First-principles data

* H/O/TiN(111) with a full O layer on the next-layer N sites and an H:O ratio of 1:3, H sitting on O, Mo(C6H6)2 adsorbed, surface cell area 0.93 nm²: transition-state theory on rev-vdW-DF2//r2SCAN+rVV10 (remark: not checked against measurements; a structure isn't fully relaxed) Arrhenius parameter E$_a$ of molecular desorption at 250 °C 0.76 eV, decadic logarithm of the molecular desorption rate constant in s⁻¹ at 150 °C 7.5, decadic logarithm of the molecular desorption rate constant in s⁻¹ at 250 °C 9.2, decadic logarithm of the molecular desorption rate constant in s⁻¹ at 350 °C 10.4, decadic logarithm of the molecular desorption rate constant in s⁻¹ at 450 °C 11.2
* bare Cu(111), (2,4-dimethylpentadienyl)(ethylcyclopentadienyl)ruthenium adsorbed on a full inhibitor layer of acetylacetone (enol) (bound by Hacac → C5H7O2* + ½ H2; 2.7 per nm²), less one molecule per cell,, 1.48 nm² cell: transition-state theory on optB88-vdW//r2SCAN+rVV10 (remark: not checked against measurements; with estimated vibrations) Arrhenius parameter E$_a$ of molecular desorption at 250 °C 1.19 eV, decadic logarithm of the molecular desorption rate constant in s⁻¹ at 150 °C 4.7, decadic logarithm of the molecular desorption rate constant in s⁻¹ at 250 °C 7.4, decadic logarithm of the molecular desorption rate constant in s⁻¹ at 350 °C 9.2
* clean (001) surface of C54-TiSi$_2$, tris(acetylacetonato)ruthenium adsorbed, surface cell area 1.57 nm²: transition-state theory on optB88-vdW//r2SCAN+rVV10 (remark: not checked against measurements; crowded by its periodic images; the adsorbed molecule has a nearly broken bond; the slab has a lower form) Arrhenius parameter E$_a$ of molecular desorption at 250 °C 6.57 eV, decadic logarithm of the molecular desorption rate constant in s⁻¹ at 150 °C -55.2, decadic logarithm of the molecular desorption rate constant in s⁻¹ at 250 °C -40.2, decadic logarithm of the molecular desorption rate constant in s⁻¹ at 350 °C -30.0, decadic logarithm of the molecular desorption rate constant in s⁻¹ at 450 °C -22.7
* Mo(110), with half a layer of O in threefold hollows (2×1), tetrakis(dimethylamido)hafnium adsorbed on a full inhibitor layer of (dimethylamino)trimethylsilane (bound by SiMe3(NMe2) → SiC3H9* + C2H6N*; 1.1 per nm²), 1.82 nm² cell: transition-state theory on optB88-vdW//r2SCAN+rVV10 (remark: not checked against measurements; it binds more strongly between the inhibitors; rates may be too high at low temperature; with estimated vibrations) Arrhenius parameter E$_a$ of molecular desorption at 250 °C 0.94 eV, decadic logarithm of the molecular desorption rate constant in s⁻¹ at 150 °C 7.9, decadic logarithm of the molecular desorption rate constant in s⁻¹ at 250 °C 10.1, decadic logarithm of the molecular desorption rate constant in s⁻¹ at 350 °C 11.5
* clean (110) facet of W, MoF6 adsorbed on a full inhibitor layer of (dimethylamino)trimethylsilane (bound by SiMe3(NMe2) → SiC5H14N* + ½ H2; 2.0 per nm²), surface cell area 1.48 nm²: transition-state theory on rev-vdW-DF2//r2SCAN+rVV10 (remark: not checked against measurements; with estimated vibrations) Arrhenius parameter E$_a$ of molecular desorption at 400 °C 1.71 eV, decadic logarithm of the molecular desorption rate constant in s⁻¹ at 250 °C 0.0, decadic logarithm of the molecular desorption rate constant in s⁻¹ at 400 °C 3.8, decadic logarithm of the molecular desorption rate constant in s⁻¹ at 550 °C 6.1
* β-Si3N4(0001) with 6.0 OH and 6.0 NH per nm², carrying the product of O-H* + Ru(acac)2(CO)2 → O-Ru(acac)(CO)2* + Hacac, H2 adsorbed, 1.50 nm² cell: transition-state theory on r2SCAN+rVV10 (remark: not checked against measurements; the precursor's own reaction is doubtful; the slab has a lower form) Arrhenius parameter E$_a$ of molecular desorption at 250 °C 0.27 eV, log10 of the pre-exponential factor for molecular desorption in s⁻¹ at 250 °C 15.5, decadic logarithm of the molecular desorption rate constant in s⁻¹ at 150 °C 12.2, decadic logarithm of the molecular desorption rate constant in s⁻¹ at 250 °C 12.8
* hydroxylated h-La$_2$O$_3$(0001) with 10.0 OH nm⁻², MoCl5 adsorbed on a full inhibitor layer of butanethiol (bound by BuSH + OH* → C4H9S* + H2O; 5.8 per nm²), less one molecule per cell,, surface cell area 1.20 nm²: transition-state theory on rev-vdW-DF2//r2SCAN+rVV10 (remark: not checked against measurements; the slab has a lower form; the surface has many forms, and lower ones may exist; with estimated vibrations) Arrhenius parameter E$_a$ of molecular desorption at 400 °C 0.61 eV, decadic logarithm of the molecular desorption rate constant in s⁻¹ at 250 °C 10.6, decadic logarithm of the molecular desorption rate constant in s⁻¹ at 400 °C 12.0, decadic logarithm of the molecular desorption rate constant in s⁻¹ at 550 °C 12.8
* clean (111) facet of Pt, MoCl5 adsorbed on a full inhibitor layer of butanal (bound by butanal → C4H7O* + ½ H2; 5.4 per nm²), surface cell area 1.67 nm²: transition-state theory on rev-vdW-DF2//r2SCAN+rVV10 (remark: not checked against measurements; the adsorbed precursor is ionized, so this holds only at about one per cell; the reference layer relaxed to a lower form; with estimated vibrations) Arrhenius parameter E$_a$ of molecular desorption at 400 °C 0.62 eV, decadic logarithm of the molecular desorption rate constant in s⁻¹ at 250 °C 10.9, decadic logarithm of the molecular desorption rate constant in s⁻¹ at 400 °C 12.2, decadic logarithm of the molecular desorption rate constant in s⁻¹ at 550 °C 13.1
* clean (0001) facet of Ru, bis(ethylcyclopentadienyl)ruthenium adsorbed on a full inhibitor layer of acetone (bound by acetone → C3H5O* + ½ H2; 4.4 per nm²), less one molecule per cell,, surface cell area 1.57 nm²: transition-state theory on rev-vdW-DF2//r2SCAN+rVV10 (remark: not checked against measurements; with estimated vibrations) Arrhenius parameter E$_a$ of molecular desorption at 250 °C 0.88 eV, decadic logarithm of the molecular desorption rate constant in s⁻¹ at 150 °C 7.7, decadic logarithm of the molecular desorption rate constant in s⁻¹ at 250 °C 9.8, decadic logarithm of the molecular desorption rate constant in s⁻¹ at 350 °C 11.1
* amorphous SiO2 with 4.1 OH per nm², HfCl4 adsorbed on a full inhibitor layer of (dimethylamino)dimethyl(3,3,3-trifluoropropyl)silane (bound by SiMe2(C2H4CF3)(NMe2) + H* → SiC5H10F3* + C2H7N; 2.1 per nm²), less one molecule per cell,, 1.45 nm² cell: transition-state theory on optB88-vdW//r2SCAN+rVV10 (remark: not checked against measurements; one patch of a glass that a learned potential made; the slab has a lower form; with estimated vibrations) Arrhenius parameter E$_a$ of molecular desorption at 250 °C 1.01 eV, decadic logarithm of the molecular desorption rate constant in s⁻¹ at 150 °C 5.8, decadic logarithm of the molecular desorption rate constant in s⁻¹ at 250 °C 8.1, decadic logarithm of the molecular desorption rate constant in s⁻¹ at 350 °C 9.6
* clean (0001) facet of Co, MoCl5 adsorbed on a full inhibitor layer of ethanol (bound by EtOH → C2H5O* + ½ H2; 5.4 per nm²), less one molecule per cell,, surface cell area 1.47 nm²: transition-state theory on optB88-vdW//r2SCAN+rVV10 (remark: not checked against measurements; the reference layer relaxed to a lower form; with estimated vibrations) Arrhenius parameter E$_a$ of molecular desorption at 400 °C 2.95 eV, decadic logarithm of the molecular desorption rate constant in s⁻¹ at 250 °C -10.5, decadic logarithm of the molecular desorption rate constant in s⁻¹ at 400 °C -4.2, decadic logarithm of the molecular desorption rate constant in s⁻¹ at 550 °C -0.2
* bare NiAl(110), methoxo(methyl)bis(methylcyclopentadienyl)hafnium adsorbed, 0.92 nm² cell: transition-state theory on optB88-vdW//r2SCAN+rVV10 (remark: not checked against measurements) Arrhenius parameter E$_a$ of molecular desorption at 250 °C 1.19 eV, decadic logarithm of the molecular desorption rate constant in s⁻¹ at 150 °C 5.7, decadic logarithm of the molecular desorption rate constant in s⁻¹ at 250 °C 8.4, decadic logarithm of the molecular desorption rate constant in s⁻¹ at 350 °C 10.2, decadic logarithm of the molecular desorption rate constant in s⁻¹ at 450 °C 11.5
* surface-hydroxylated ($\bar{1}$11)-oriented monoclinic HfO$_2$ carrying 2.3 terminally bound and 2.3 bridged OH per nm², MoO2Cl2 adsorbed on a full inhibitor layer of (dimethylamino)trimethylsilane (bound by SiMe3(NMe2) + H* → SiC3H9* + C2H7N; 3.1 per nm²), less one molecule per cell,, surface cell area 1.31 nm²: transition-state theory on HSE06-D3(BJ)//r2SCAN+rVV10 (remark: not checked against measurements; the reference layer relaxed to a lower form; with estimated vibrations) Arrhenius parameter E$_a$ of molecular desorption at 400 °C 1.97 eV, decadic logarithm of the molecular desorption rate constant in s⁻¹ at 250 °C -2.0, decadic logarithm of the molecular desorption rate constant in s⁻¹ at 400 °C 2.3, decadic logarithm of the molecular desorption rate constant in s⁻¹ at 550 °C 5.0
* amorphous Al2O3 with 7.2 OH per nm², carrying the product of O-H* + Ru(C6H6)(chd) → O-Ru(C6H6)(chd·H)*, H2 adsorbed, 1.11 nm² cell: transition-state theory on ωB97M-V//r2SCAN+rVV10 (remark: not checked against measurements; one patch of a glass that a learned potential made; the slab has a lower form) Arrhenius parameter E$_a$ of molecular desorption at 250 °C 0.04 eV, decadic logarithm of the molecular desorption rate constant in s⁻¹ at 150 °C 12.6, decadic logarithm of the molecular desorption rate constant in s⁻¹ at 250 °C 12.7, decadic logarithm of the molecular desorption rate constant in s⁻¹ at 350 °C 12.8, decadic logarithm of the molecular desorption rate constant in s⁻¹ at 450 °C 12.8
* GaN(0001) with θ(OH) = 0.75 and θ(H$_2$O) = 0.25 per top-layer Ga atom, HfCl4 adsorbed, surface cell area 1.05 nm²: transition-state theory on rev-vdW-DF2//r2SCAN+rVV10 (remark: not checked against measurements; includes a surface proton's move; the polar slab has an unscreened field; the slab has a lower form) Arrhenius parameter E$_a$ of molecular desorption at 250 °C 1.60 eV, decadic logarithm of the molecular desorption rate constant in s⁻¹ at 150 °C -0.3, decadic logarithm of the molecular desorption rate constant in s⁻¹ at 250 °C 3.4, decadic logarithm of the molecular desorption rate constant in s⁻¹ at 350 °C 5.9, decadic logarithm of the molecular desorption rate constant in s⁻¹ at 450 °C 7.6
* clean (111) facet of Ir, bis(ethylcyclopentadienyl)ruthenium adsorbed on a full inhibitor layer of aniline (bound by aniline → aniline*; 1.3 per nm²), surface cell area 1.59 nm²: transition-state theory on rev-vdW-DF2//r2SCAN+rVV10 (remark: not checked against measurements; with estimated vibrations) Arrhenius parameter E$_a$ of molecular desorption at 250 °C 1.01 eV, decadic logarithm of the molecular desorption rate constant in s⁻¹ at 150 °C 6.2, decadic logarithm of the molecular desorption rate constant in s⁻¹ at 250 °C 8.5, decadic logarithm of the molecular desorption rate constant in s⁻¹ at 350 °C 10.1